Calculated properties

Crystal; Space group; System; Theory; Result
rhombohedral CdYAsSe; R3m, rhombohedral; -; DFT-LDA; reciprocal of the direction-averaged inverse hole effective mass 1.341 mₑ
hexagonal TiW3CN3; P-6m2, hexagonal; -; BEEF-vdW; density of states within about 0.2 eV of the Fermi energy 0.280 states/eV per atom
hexagonal RhCu2; P-62m, hexagonal; -; DFT (r2SCAN); formation energy per atom 0.2 eV per atom
Sn5Ge2Si3; Imm2; -2.4% biaxial strain in the (100) plane; WC; density of states within about 0.2 eV of the Fermi energy 0.121 states/eV per atom
orthorhombic SrMgAuSiGe; C2221, orthorhombic; -; HSE12+SOC; volume 21 Å³ per atom
rhombohedral Ge7S5Se2; R-3m, rhombohedral; -; DFT (PBEsol); lowest q = 0 optical phonon frequency ν_opt (minus sign if imaginary) -90.37 cm-1
SbBr3; P-1; at 2 GPa; rVV10; lowest q = 0 optical phonon frequency ν_opt (minus sign if imaginary) 33.98 cm-1
monoclinic ZrTi2Pt3GeSi2; Cm, monoclinic; -; PET-OMat-S (machine-learned potential); "maximum phonon frequency at Γ (simulation cell) 338.3 cm-1; mixing energy relative to Ti3Pt3GeSi2 and Zr3Pt3GeSi2 in the Imm2 structure 10.32 meV/atom"